Computed values

Q: What does DFT-r2SCAN give for Cs2TiF2Br4 (space group C2/m) (remark: doubtful)?
A: The hole mass (harmonic mean over directions) is 1.391 m_e.

Q: What does DFT (LDA) give for CTe2 (space group Pbcn) (-1.6% equibiaxial strain in (001))?
A: The hole mass (harmonic mean over directions) is 0.434 m_e.

Q: What does DFT-r2SCAN give for 4H-SiC (space group P63mc) (+1.5% shear strain between [1-100] and [11-20])?
A: The hole mass (harmonic mean over directions) is 0.698 m_e, the energy relative to the unstrained cell is 1.519 meV/atom and the shear stress is 3.143 GPa.
When unstrained SiC (4H, P63mc) is measured, the hole mass is 1 m_e (density-of-states).

Q: What does DFT-r2SCAN give for SrPtF6 (space group Fm-3m) (+4.5% biaxial strain in (001), no Poisson relaxation) (remark: doubtful)?
A: The hole mass (harmonic mean over directions) is 7.742 m_e.

Q: What does DFT (LDA) give for Sn4TiS4Se6 (space group P3m1) (remark: doubtful: the gap is so narrow that the bands may be inverted)?
A: The hole mass (harmonic mean over directions) is 0.151 m_e.

Q: What does DFT-PBEsol give for Pb4Zr3TiO12 (space group P4/mmm) (under 2 GPa pressure)?
A: The hole mass (harmonic mean over directions) is 0.441 m_e.

Task: estimate the DFT-r2SCAN result for Mg7S5Se2 (space group R-3m) (-1.6% equibiaxial strain in (0001)).
Answer: hole mass (harmonic mean over directions) 0.534 m_e, energy relative to the unstrained cell 5.318 meV/atom and mean in-plane stress, positive in tension -2.919 GPa

Task: estimate the rSCAN result for CsAu (space group Pm-3m) (under 2 GPa pressure).
Answer: hole mass (harmonic mean over directions) 0.140 m_e

Q: What does rVV10 give for C8H12S4 (space group P-1) (remark: doubtful)?
A: The hole mass (harmonic mean over directions) is 2.030 m_e.

Task: estimate the r2SCAN+rVV10 result for C10H14MgN4O8 (space group P-1) (at 2 GPa) (remark: doubtful).
Answer: hole mass (harmonic mean over directions) 4.382 m_e

Task: estimate the DFT-PBEsol result for ordered Cd0.4Zn0.6Se (space group I-4m2) (+3.6% biaxial strain in (001), no Poisson relaxation).
Answer: hole mass (harmonic mean over directions) 0.165 m_e, energy relative to the unstrained cell 22.95 meV/atom and mean in-plane stress, positive in tension 3.854 GPa

Task: estimate the TASK result for Rb2LiAuH6 (space group I4/mmm) (uniaxial strain ∥ [100]: -0.5%) (remark: doubtful).
Answer: hole mass (harmonic mean over directions) 1.111 m_e

Q: What does EV93 give for C6H12N2PdS4 (space group P-1) (under 6 GPa pressure)?
A: The hole mass (harmonic mean over directions) is 2.233 m_e.

Q: What does vdW-DF-C09 give for Li2CdSiS2Se2 (space group Cc) (+1.5% equibiaxial strain in (001))?
A: The hole mass (harmonic mean over directions) is 0.852 m_e.

Task: estimate the DFT-PBEsol result for LaAuO2 (space group Pnnm) (remark: doubtful).
Answer: hole mass (harmonic mean over directions) 0.967 m_e

Q: What does DFT-PBEsol give for Sn2Pb2SSe3 (space group P3m1) (at 3 GPa)?
A: The hole mass (harmonic mean over directions) is 0.136 m_e.

Task: estimate the MS-PBEl result for Mg3P2O8 (space group Cmce) (remark: doubtful).
Answer: hole mass (harmonic mean over directions) 2.747 m_e

Task: estimate the DFT-r2SCAN result for Rb2BaSn2Se4 (space group C2/m) (remark: doubtful).
Answer: hole mass (harmonic mean over directions) 0.683 m_e

Q: What does mBEEF give for LuScTa2N4O2 (space group Fmm2)?
A: The hole mass (harmonic mean over directions) is 0.407 m_e and the median energy of the optical transitions is 4.886 eV.

Q: What does DFT-r2SCAN give for coesite (SiO2) (space group C2/c) (-2.4% uniaxial strain along [001], other dimensions held)?
A: The hole mass (harmonic mean over directions) is 3.271 m_e, the energy relative to the unstrained cell is 3.893 meV/atom and the uniaxial stress, positive in tension is -4.061 GPa.

Task: estimate the HSE06+D3(BJ) result for PtS2Cl6 (space group P-1) (under 2 GPa pressure) (remark: doubtful).
Answer: hole mass (harmonic mean over directions) 2.232 m_e

Q: What does PBEsol+D3(BJ) give for C22H32Se4 (space group P-1)?
A: The hole mass (harmonic mean over directions) is 1.493 m_e.

Task: estimate the vdW-DF-cx result for NiN4H6O4 (space group C2/m) (under 6 GPa pressure) (remark: doubtful).
Answer: hole mass (harmonic mean over directions) 7.001 m_e

Task: estimate the DFT-r2SCAN result for Sb3AuO6 (space group P2/m).
Answer: hole mass (harmonic mean over directions) 1.534 m_e

Q: What does r2SCAN+rVV10 give for C4H4AlI3N2 (space group P-1) (remark: doubtful)?
A: The hole mass (harmonic mean over directions) is 2.091 m_e.

Task: estimate the N12 result for C4H4TlI3N2 (space group P-1) (at 2 GPa) (remark: doubtful).
Answer: hole mass (harmonic mean over directions) 4.099 m_e

Q: What does DFT-PBEsol give for Ba2MoWO8 (space group I-4) (remark: doubtful)?
A: The hole mass (harmonic mean over directions) is 2.935 m_e.

Q: What does DFT-r2SCAN give for NaBa2Sr2B3N6 (space group Fmmm)?
A: The hole mass (harmonic mean over directions) is 0.808 m_e.

Q: What does MS0 give for C12H8N2O4 (space group P-1) (under 1 GPa pressure)?
A: The hole mass (harmonic mean over directions) is 3.887 m_e.

Task: estimate the DFT-PBEsol result for Al2Hf2O7 (space group C2/m).
Answer: hole mass (harmonic mean over directions) 1.650 m_e

Task: estimate the DFT-r2SCAN result for ScNbO4 (space group Cmmm) (uniaxial strain ∥ [100]: +1.6%, transverse dimensions constant).
Answer: hole mass (harmonic mean over directions) 2.147 m_e, energy relative to the unstrained cell 4.172 meV/atom and uniaxial stress, positive in tension 7.458 GPa

Q: What does DFT-PBEsol give for K3Rb3H4Br2 (space group C2) (remark: doubtful)?
A: The hole mass (harmonic mean over directions) is 2.716 m_e.